| Crystal | Symmetry | Theory | Colour CIELAB (L*) | Colour CIELAB (a*) | Colour CIELAB (b*) | Colour CIELAB (C*) |
|---|---|---|---|---|---|---|
| BaMg₂Tl₂ | I4/mmm, no. 139 | r2SCAN meta-GGA | 81 | 0.00 | 10 | 10 |
| La₄AgAu₃ | Pmm2, no. 25 | r2SCAN meta-GGA | 81 | 2 | 16 | 16 |
| Mn4Ir2GaSi | P-4m2 | r2SCAN meta-GGA | 76 | 2 | -4 | 4 |
| Sc₂AgSi₂ | P4/mbm, no. 127 | r2SCAN meta-GGA | 75 | 0.00 | 1 | 1 |